Crystal & Space group & Method & Result \\
\hline
anti-NiAs-type rhodium monoboride & - & DFT-r2SCAN & bare plasma frequency ωpl 4.84 eV; root-mean-square Fermi velocity 8.43 ×10⁵ m/s; figure of merit ρ0λ 18.2 ×10⁻¹⁶ Ω m²; plasma frequency along the direction where it is lowest 4.62 eV; maximum plasma frequency 5.27 eV; product of bulk resistivity and mean free path (ρ0λ) along the optimal axis 13.1 ×10⁻¹⁶ Ω m² \\
Zr₅InSb₃ & P6₃/mcm & DFT-r2SCAN & bare plasma frequency ωpl 2.24 eV; root-mean-square Fermi velocity 3.36 ×10⁵ m/s; figure of merit ρ0λ 34.8 ×10⁻¹⁶ Ω m²; plasma frequency along the direction where it is lowest 2.23 eV; maximum plasma frequency 2.27 eV; product of bulk resistivity and mean free path (ρ0λ) along the optimal axis 33.9 ×10⁻¹⁶ Ω m² \\
Sc₈FeGa₂ & C2/m & DFT-r2SCAN & bare plasma frequency ωpl 2.06 eV; root-mean-square Fermi velocity 2.35 ×10⁵ m/s; figure of merit ρ0λ 28.9 ×10⁻¹⁶ Ω m²; plasma frequency along the direction where it is lowest 1.66 eV; maximum plasma frequency 2.48 eV; product of bulk resistivity and mean free path (ρ0λ) along the optimal axis 22.0 ×10⁻¹⁶ Ω m² \\
Y₁₀Al₄Ge₁₁ & C2/m & DFT-r2SCAN & bare plasma frequency ωpl 3.32 eV; root-mean-square Fermi velocity 4.54 ×10⁵ m/s; figure of merit ρ0λ 21.9 ×10⁻¹⁶ Ω m²; plasma frequency along the direction where it is lowest 2.40 eV; maximum plasma frequency 4.09 eV; product of bulk resistivity and mean free path (ρ0λ) along the optimal axis 16.1 ×10⁻¹⁶ Ω m² \\
TaAlGe & C2/c & DFT-r2SCAN & bare plasma frequency ωpl 4.42 eV; root-mean-square Fermi velocity 6.37 ×10⁵ m/s; figure of merit ρ0λ 17.1 ×10⁻¹⁶ Ω m²; plasma frequency along the direction where it is lowest 4.32 eV; maximum plasma frequency 4.54 eV; product of bulk resistivity and mean free path (ρ0λ) along the optimal axis 16.6 ×10⁻¹⁶ Ω m² \\
CaPt₅As & R3̄ & DFT-r2SCAN & bare plasma frequency ωpl 2.22 eV; root-mean-square Fermi velocity 2.39 ×10⁵ m/s; figure of merit ρ0λ 27.1 ×10⁻¹⁶ Ω m²; plasma frequency along the direction where it is lowest 2.16 eV; maximum plasma frequency 2.34 eV; product of bulk resistivity and mean free path (ρ0λ) along the optimal axis 23.5 ×10⁻¹⁶ Ω m² \\
HoPd₂Ge & Pnma & DFT-r2SCAN & bare plasma frequency ωpl 2.37 eV; root-mean-square Fermi velocity 3.60 ×10⁵ m/s; figure of merit ρ0λ 34.2 ×10⁻¹⁶ Ω m²; plasma frequency along the direction where it is lowest 1.99 eV; maximum plasma frequency 2.81 eV; product of bulk resistivity and mean free path (ρ0λ) along the optimal axis 24.8 ×10⁻¹⁶ Ω m² \\
Sc₄Ni₂Pt & R3̄m & DFT-r2SCAN & bare plasma frequency ωpl 3.50 eV; root-mean-square Fermi velocity 3.60 ×10⁵ m/s; figure of merit ρ0λ 15.3 ×10⁻¹⁶ Ω m²; plasma frequency along the direction where it is lowest 3.49 eV; maximum plasma frequency 3.51 eV; product of bulk resistivity and mean free path (ρ0λ) along the optimal axis 15.2 ×10⁻¹⁶ Ω m² \\
Mg₃Ir₂Ga₉ & Immm & DFT-r2SCAN & bare plasma frequency ωpl 4.62 eV; root-mean-square Fermi velocity 7.78 ×10⁵ m/s; figure of merit ρ0λ 18.9 ×10⁻¹⁶ Ω m²; plasma frequency along the direction where it is lowest 3.14 eV; maximum plasma frequency 6.42 eV; product of bulk resistivity and mean free path (ρ0λ) along the optimal axis 10.1 ×10⁻¹⁶ Ω m² \\
LaPdCu₄ & P6̄m2 & DFT-r2SCAN & bare plasma frequency ωpl 4.33 eV; root-mean-square Fermi velocity 5.14 ×10⁵ m/s; figure of merit ρ0λ 14.4 ×10⁻¹⁶ Ω m²; plasma frequency along the direction where it is lowest 3.43 eV; maximum plasma frequency 5.72 eV; product of bulk resistivity and mean free path (ρ0λ) along the optimal axis 8.97 ×10⁻¹⁶ Ω m² \\
YbSn & P4/mmm & DFT-r2SCAN & bare plasma frequency ωpl 4.72 eV; root-mean-square Fermi velocity 6.06 ×10⁵ m/s; figure of merit ρ0λ 14.1 ×10⁻¹⁶ Ω m²; plasma frequency along the direction where it is lowest 3.10 eV; maximum plasma frequency 5.35 eV; product of bulk resistivity and mean free path (ρ0λ) along the optimal axis 11.4 ×10⁻¹⁶ Ω m² \\
Pd₃Zn₂Al & P3̄m1 & DFT-r2SCAN & bare plasma frequency ωpl 7.64 eV; root-mean-square Fermi velocity 9.40 ×10⁵ m/s; figure of merit ρ0λ 8.19 ×10⁻¹⁶ Ω m²; plasma frequency along the direction where it is lowest 7.44 eV; maximum plasma frequency 7.73 eV; product of bulk resistivity and mean free path (ρ0λ) along the optimal axis 7.99 ×10⁻¹⁶ Ω m² \\
Y₆PTe₃S₂ & C2/m & r²SCAN+rVV10 & bare plasma frequency ωpl 2.96 eV; root-mean-square Fermi velocity 5.27 ×10⁵ m/s; figure of merit ρ0λ 31.1 ×10⁻¹⁶ Ω m²; plasma frequency along the direction where it is lowest 1.78 eV; maximum plasma frequency 3.46 eV; product of bulk resistivity and mean free path (ρ0λ) along the optimal axis 23.5 ×10⁻¹⁶ Ω m² \\
PaTcO₅ & C2/c & DFT-r2SCAN & bare plasma frequency ωpl 1.20 eV; root-mean-square Fermi velocity 1.58 ×10⁵ m/s; figure of merit ρ0λ 59.7 ×10⁻¹⁶ Ω m²; plasma frequency along the direction where it is lowest 1.00 eV; maximum plasma frequency 1.39 eV; product of bulk resistivity and mean free path (ρ0λ) along the optimal axis 44.8 ×10⁻¹⁶ Ω m² \\
Nb₃V₂W₄ & P3̄m1 & DFT-r2SCAN & bare plasma frequency ωpl 6.10 eV; root-mean-square Fermi velocity 5.11 ×10⁵ m/s; figure of merit ρ0λ 7.64 ×10⁻¹⁶ Ω m²; plasma frequency along the direction where it is lowest 5.69 eV; maximum plasma frequency 6.30 eV; product of bulk resistivity and mean free path (ρ0λ) along the optimal axis 7.23 ×10⁻¹⁶ Ω m² \\
MoNiPt₂ & I4/mmm & DFT-r2SCAN & bare plasma frequency ωpl 4.76 eV; root-mean-square Fermi velocity 4.24 ×10⁵ m/s; figure of merit ρ0λ 9.84 ×10⁻¹⁶ Ω m²; plasma frequency along the direction where it is lowest 3.75 eV; maximum plasma frequency 5.19 eV; product of bulk resistivity and mean free path (ρ0λ) along the optimal axis 8.61 ×10⁻¹⁶ Ω m² \\
CaCo4Si6 & I-42m & DFT-r2SCAN & bare plasma frequency ωpl 2.71 eV; root-mean-square Fermi velocity 3.53 ×10⁵ m/s; figure of merit ρ0λ 26.4 ×10⁻¹⁶ Ω m²; plasma frequency along the direction where it is lowest 1.72 eV; maximum plasma frequency 3.09 eV; product of bulk resistivity and mean free path (ρ0λ) along the optimal axis 21.0 ×10⁻¹⁶ Ω m² \\
LaMgNiCd & Cmc2₁ & DFT-r2SCAN & bare plasma frequency ωpl 3.35 eV; root-mean-square Fermi velocity 4.17 ×10⁵ m/s; figure of merit ρ0λ 19.5 ×10⁻¹⁶ Ω m²; plasma frequency along the direction where it is lowest 2.55 eV; maximum plasma frequency 4.16 eV; product of bulk resistivity and mean free path (ρ0λ) along the optimal axis 13.0 ×10⁻¹⁶ Ω m² \\
EuMn2P2 & P-3m1 & DFT-r2SCAN & bare plasma frequency ωpl 1.46 eV; root-mean-square Fermi velocity 2.16 ×10⁵ m/s; figure of merit ρ0λ 55.5 ×10⁻¹⁶ Ω m²; plasma frequency along the direction where it is lowest 0.40 eV; maximum plasma frequency 1.76 eV; product of bulk resistivity and mean free path (ρ0λ) along the optimal axis 38.2 ×10⁻¹⁶ Ω m² \\
Ni₂CoFe₃(PO₄)₆ & R3 & r²SCAN+U & bare plasma frequency ωpl 1.08 eV; root-mean-square Fermi velocity 1.10 ×10⁵ m/s; figure of merit ρ0λ 50.7 ×10⁻¹⁶ Ω m²; plasma frequency along the direction where it is lowest 0.85 eV; maximum plasma frequency 1.17 eV; product of bulk resistivity and mean free path (ρ0λ) along the optimal axis 44.5 ×10⁻¹⁶ Ω m² \\
Ba₉Ge₃N₂ & P3̄m1 & DFT-r2SCAN & bare plasma frequency ωpl 0.85 eV; root-mean-square Fermi velocity 2.49 ×10⁵ m/s; figure of merit ρ0λ 214 ×10⁻¹⁶ Ω m² \\
Ca₂PdGa₆ & P3̄m1 & DFT-r2SCAN & bare plasma frequency ωpl 5.21 eV; root-mean-square Fermi velocity 6.95 ×10⁵ m/s; figure of merit ρ0λ 13.3 ×10⁻¹⁶ Ω m²; plasma frequency along the direction where it is lowest 5.05 eV; maximum plasma frequency 5.28 eV; product of bulk resistivity and mean free path (ρ0λ) along the optimal axis 12.9 ×10⁻¹⁶ Ω m² \\
Ho₂InGe₂ & P4/mbm & DFT-r2SCAN & bare plasma frequency ωpl 3.75 eV; root-mean-square Fermi velocity 5.33 ×10⁵ m/s; figure of merit ρ0λ 19.4 ×10⁻¹⁶ Ω m²; plasma frequency along the direction where it is lowest 3.60 eV; maximum plasma frequency 4.02 eV; product of bulk resistivity and mean free path (ρ0λ) along the optimal axis 16.3 ×10⁻¹⁶ Ω m² \\
Mg3TiCo2 & Fd-3m & DFT-r2SCAN & bare plasma frequency ωpl 2.04 eV; root-mean-square Fermi velocity 2.23 ×10⁵ m/s; figure of merit ρ0λ 28.6 ×10⁻¹⁶ Ω m² \\
Zr₂MoB₆ & P6/mmm & DFT-r2SCAN & bare plasma frequency ωpl 5.79 eV; root-mean-square Fermi velocity 6.58 ×10⁵ m/s; figure of merit ρ0λ 10.1 ×10⁻¹⁶ Ω m²; plasma frequency along the direction where it is lowest 5.55 eV; maximum plasma frequency 5.91 eV; product of bulk resistivity and mean free path (ρ0λ) along the optimal axis 9.99 ×10⁻¹⁶ Ω m² \\
AgGa2Al5 & I4/mmm & DFT-r2SCAN & bare plasma frequency ωpl 8.29 eV; root-mean-square Fermi velocity 11.8 ×10⁵ m/s; figure of merit ρ0λ 8.88 ×10⁻¹⁶ Ω m²; plasma frequency along the direction where it is lowest 8.26 eV; maximum plasma frequency 8.37 eV; product of bulk resistivity and mean free path (ρ0λ) along the optimal axis 8.72 ×10⁻¹⁶ Ω m² \\
Hf₄C₂BiP & P6̄m2 & DFT-r2SCAN & bare plasma frequency ωpl 3.94 eV; root-mean-square Fermi velocity 4.82 ×10⁵ m/s; figure of merit ρ0λ 16.9 ×10⁻¹⁶ Ω m²; plasma frequency along the direction where it is lowest 1.59 eV; maximum plasma frequency 4.70 eV; product of bulk resistivity and mean free path (ρ0λ) along the optimal axis 12.2 ×10⁻¹⁶ Ω m² \\
Ti2VAu & Ama2 & DFT-r2SCAN & bare plasma frequency ωpl 2.19 eV; root-mean-square Fermi velocity 2.19 ×10⁵ m/s; figure of merit ρ0λ 24.1 ×10⁻¹⁶ Ω m²; plasma frequency along the direction where it is lowest 1.55 eV; maximum plasma frequency 2.86 eV; product of bulk resistivity and mean free path (ρ0λ) along the optimal axis 14.7 ×10⁻¹⁶ Ω m² \\
LaNi₂P₄ & I4/mmm & DFT-r2SCAN & bare plasma frequency ωpl 3.38 eV; root-mean-square Fermi velocity 5.46 ×10⁵ m/s; figure of merit ρ0λ 24.1 ×10⁻¹⁶ Ω m²; plasma frequency along the direction where it is lowest 2.67 eV; maximum plasma frequency 3.69 eV; product of bulk resistivity and mean free path (ρ0λ) along the optimal axis 20.4 ×10⁻¹⁶ Ω m² \\
Ba₂Cu₂CoAmO₇ & Pmm2 & r²SCAN+U & bare plasma frequency ωpl 1.13 eV; root-mean-square Fermi velocity 2.44 ×10⁵ m/s; figure of merit ρ0λ 119 ×10⁻¹⁶ Ω m²; plasma frequency along the direction where it is lowest 0.07 eV; maximum plasma frequency 1.96 eV; product of bulk resistivity and mean free path (ρ0λ) along the optimal axis 40.1 ×10⁻¹⁶ Ω m² \\
FePd₃Pt₂ & Cmmm & DFT-r2SCAN & bare plasma frequency ωpl 5.65 eV; root-mean-square Fermi velocity 5.09 ×10⁵ m/s; figure of merit ρ0λ 9.39 ×10⁻¹⁶ Ω m²; plasma frequency along the direction where it is lowest 5.20 eV; maximum plasma frequency 6.36 eV; product of bulk resistivity and mean free path (ρ0λ) along the optimal axis 7.48 ×10⁻¹⁶ Ω m² \\
Hf₅TiIn₂ & I4/mmm & DFT-r2SCAN & bare plasma frequency ωpl 3.95 eV; root-mean-square Fermi velocity 3.98 ×10⁵ m/s; figure of merit ρ0λ 14.3 ×10⁻¹⁶ Ω m²; plasma frequency along the direction where it is lowest 3.45 eV; maximum plasma frequency 4.18 eV; product of bulk resistivity and mean free path (ρ0λ) along the optimal axis 12.0 ×10⁻¹⁶ Ω m² \\